Simulation summary

InP (indium(III) phosphide), In-site Re (ReIn), total magnetic moment 2 μB for q = +2 and 1 μB for q = +1
functional: DFT (r2SCAN)
remark: from an extrapolated curve; such barriers missed their lab check, and real ones can be far lower
classical barrier for electron capture at charge state +2 (configuration-coordinate diagram): 1.68 eV

an extra Cl atom in amorphous Mo2C, in one cell, at the most stable site, with nearby atoms Mo 2.34, Mo 2.38, Mo 2.38, Mo 2.45, Mo 2.95 Å away, without zero-point energy
functional: DFT (r2SCAN)
remark: not checked against measurements; the glass itself settled at a site, which makes this unsure; a site's energy may be too low, if the glass itself settled; a most stable site has a host atom moved to another place, and a lower one may have been missed; a learned potential made the glass
energy change per atom on dissolving from Cl2 gas into the most stable site: 0.87 eV

CH2NH* → CH2* + NH* on Al/Ru-terminated RuAl(110)
functional: r2SCAN+rVV10//rev-vdW-DF2
remark: the same calculation in rev-vdW-DF2 missed its lab check; the slab's lower magnetic state isn't used
activation energy from the adsorbed reactant: 1.15 eV
transition-state energy referenced to the vapor-phase reactant: -1.03 eV

Ge(100)-p(2×2) (clean, buckled dimers), B atom (bonded to 3 Cl, and to Ge of the surface) of intact adsorbed BCl3, at a coverage of 0.78/nm²
functional: r2SCAN on r2SCAN+rVV10 geometries
remark: partly dissociated, with a bond stretched by over 18%; at best metastable, as a reacted form is lower; less sure, as electrons probably drifted into a level that the hole pulls down
Bader charge of B with the core hole (hole charge included): 0.17 e
Bader electron gain ΔN of the adsorbate in response to core ionization (overestimates the transferred charge): 0.77

amorphous Si44O66 (SiOₓ, x = 1.5), one Ar atom, static geometry at the minimum-energy site of one simulation cell, centre 3.08 Å from the closest atom of the guest-free glass, closest contact Ar···O = 3.14 Å
functional: r2SCAN+rVV10
remark: the glass is a bond-switching model
net Bader charge of the argon atom: 0.00 e
maximum displacement magnitude among the glass matrix atoms: 0.07 angstrom
glass strain energy: 0.01 eV

α-cristobalite SiO2(101) surface with 4.9 single silanol groups/nm², reaction O-BCl(OH)* + H2O → O-B(OH)2* + HCl (co-reactant's ligand exchange; following O-H* + BCl3 → O-BCl2* + HCl and then O-BCl2* + H2O → O-BCl(OH)* + HCl; the grafted B is bonded to one O of the surface), lateral cell size 1.63 nm²
functional: r2SCAN+rVV10
ΔZPE (adsorbed reactants → transition state): -0.15 eV
ΔZPE‡ relative to the separated reactants: -0.03 eV
ZPE correction to the pre-reaction adsorption energy: 0.12 eV
ZPE contribution to ΔE_rxn (separated products relative to separated reactants): 0.00 eV

amorphous In-Zn-O with In:Zn = 2:1, O atom (bonded to 3 In and 1 Zn; 3.94 Å from the defect) at an O vacancy (charge 0; the missing O was bonded to 3 In; nearest metals In at 1.6 Å, In at 2.0 Å, In at 2.4 Å, Zn at 3.1 Å and In at 3.5 Å)
functional: LAK on r2SCAN geometries
remark: such values missed their lab check; a learned potential made the glass
¹⁷O quadrupolar coupling constant C_Q: 1.63 MHz

interstitial O in amorphous In-Ga-Zn oxide (In:Ga:Zn = 4:1:1), mean over sites
functional: HSE06 (relaxed in HSE06)
remark: a learned potential made the glass; not checked against measurements; it may sooner change its charge at most sites; a lower hop is often missed
lowest single-hop barrier (charge -2, the spare oxide ion moves on): 0.97 eV